Simulation summary

We ran rSCAN on Ge2Bi2Te5 in R3m (+0.75% biaxial strain in the (0001) plane) and found that its directionally averaged hole effective mass (harmonic mean) is 0.543 mₑ.
We ran PBE on NaCuO in I4/mmm and found that its directionally averaged hole effective mass (harmonic mean) is 3.613 mₑ.
When K2NaAlF6 in Fm-3m (+1% biaxial strain in the (111) plane) is calculated with PBE (remark: doubtful), the directionally averaged hole effective mass (harmonic mean) is 4.139 mₑ.
We ran vdW-DF-C09 on BaLaBiCl8 in C2 (+2% uniaxial strain along [010], other dimensions held) and found that its directionally averaged hole effective mass (harmonic mean) is 1.653 mₑ.
We ran PBEsol on MgZn2O3 in Cm (on the lattice of CdZn2O3) (remark: doubtful) and found that its directionally averaged hole effective mass (harmonic mean) is 0.638 mₑ.
We ran r²SCAN on K2PdCl4 in P4/mmm (remark: doubtful) and found that its directionally averaged hole effective mass (harmonic mean) is 2.720 mₑ.
We ran LDA on SrCaSn2O6 in Fm-3m (remark: doubtful) and found that its directionally averaged hole effective mass (harmonic mean) is 0.997 mₑ.
We ran rev-vdW-DF2 on GaB7N8 in Imm2 and found that its directionally averaged hole effective mass (harmonic mean) is 0.806 mₑ.
When zinc-blende cadmium telluride in F-43m (at 2 GPa) is calculated with GLLB-SC, the directionally averaged hole effective mass (harmonic mean) is 0.205 mₑ. In the lab, CdTe (zincblende, F-43m) at ambient pressure shows a hole mass of 0.66 m_e (77 K).
We ran PBE on AlZnScO4 in R3m (remark: doubtful) and found that its directionally averaged hole effective mass (harmonic mean) is 1.998 mₑ.
When Tl3AsSe3 in R3m is calculated with PBEsol (remark: doubtful: the gap is so narrow that the bands may be inverted), the directionally averaged hole effective mass (harmonic mean) is 0.270 mₑ.
When ordered W0.75Mo0.25O3 in P4 is calculated with PBE (remark: doubtful), the directionally averaged hole effective mass (harmonic mean) is 1.587 mₑ.
When Al3Ga2P4As in R3m is calculated with PBE, the directionally averaged hole effective mass (harmonic mean) is 0.246 mₑ.
We ran PBEsol on ordered Zr0.5Ti0.5O2 in P2_1/m (at 3 GPa) (remark: doubtful: the cell's symmetry or starting geometry may have kept it from a lower structure) and found that its directionally averaged hole effective mass (harmonic mean) is 2.548 mₑ.
When Zn3Cd3S5Se in P3m1 is calculated with PBEsol, the directionally averaged hole effective mass (harmonic mean) is 0.335 mₑ, the arithmetic mean of the Voigt and Reuss shear moduli is 22.53 GPa, the Hill-averaged Young's modulus is 60.72 GPa, the stiffness matrix element C11 is 95.86 GPa and the stiffness matrix element C12 is 52.32 GPa.
We ran mBJ on ordered BaZr0.5Ti0.5O3 in Pmm2 (+1% isotropic strain within the (010) plane) (remark: doubtful) and found that its directionally averaged hole effective mass (harmonic mean) is 1.633 mₑ.
We ran PBE on wurtzite MgO in P63mc and found that its directionally averaged hole effective mass (harmonic mean) is 1.009 mₑ.
We ran PBEsol on ordered GeZr0.5Ti0.5O3 in Pmm2 (remark: doubtful) and found that its directionally averaged hole effective mass (harmonic mean) is 0.638 mₑ.
We ran PBEsol on Na3Li3Cl4I2 in P2/m (-3% biaxial strain in the (100) plane) and found that its directionally averaged hole effective mass (harmonic mean) is 0.590 mₑ, its energy difference ΔE with respect to the unstrained lattice is 7.340 meV atom⁻¹ and its mean in-plane normal stress in the tension-positive convention is -1.650 GPa.
We ran GLLB-SC on Sn3S5Se in P3m1 and found that its directionally averaged hole effective mass (harmonic mean) is 0.599 mₑ.
We ran r²SCAN on LaYSc2O6 in R32 and found that its directionally averaged hole effective mass (harmonic mean) is 0.843 mₑ.
When ordered GeS0.125Se0.875 in Pm (+3% isotropic strain within the (001) plane) is calculated with PBE, the directionally averaged hole effective mass (harmonic mean) is 0.488 mₑ.
When La2Ag2Si3O10 in I4/mmm (lattice parameters set to Na2La2Si3O10 values) is calculated with PBEsol, the directionally averaged hole effective mass (harmonic mean) is 1.829 mₑ.
When Mo2V2O11 in R-3m (uniaxial [0001] strain of -1%) is calculated with r2SCAN+D3(BJ)-ATM (remark: doubtful), the directionally averaged hole effective mass (harmonic mean) is 2.079 mₑ.